Er3Si5/O-terminated diamond(100) by r2SCAN with HSE06 band edges (remark: this method failed its lab check; 4f levels left out) => φ_Bn 3.08 eV, φ_Bp 2.21 eV
a-Al2O3 covered by crystalline VWC2, with 7 interfacial O atoms per nm² by r2SCAN with HSE06 band edges (remark: a learned potential made the glass; doubtful) => φ_Bp 3.325 eV
Tl(0001) deposited on MgSiN2(100) (β-NaFeO2 structure) by r2SCAN+rVV10 with HSE06 band edges => φ_Bn 3.19 eV
R-3c Al2O3(0001) on P4/nmm LaOF(101) by r2SCAN+rVV10 with HSE06 band edges => valence-band offset (Al2O3 minus LaOF) -0.05 eV, conduction-band offset (Al2O3 minus LaOF) 1.76 eV
amorphous Y0.8B0.2O1.09N0.27 on GaN by dielectric-dependent PBE0 (remark: a learned potential made the glass) => calculated insulator bandgap E_g 4.634 eV
Rh(111) deposited on YF3(111) (β-YF3 structure) by r2SCAN+rVV10 => metal–substrate distance 2.00 angstrom
Rh(001) on Ni2B(101) (CuAl2 structure) by r2SCAN+rVV10 => work of separation 4.63 J/m2, work of adhesion (limited to the metal's work of cohesion) 4.63 J/m2, θ_c 60 degrees, metal–substrate distance 1.61 angstrom
Sc5Ge3(0001)/Bi2Se3(0001) stack by r2SCAN+rVV10 => shortest distance across the interface 2.59 angstrom, dipole-induced potential shift at the interface -2.69 eV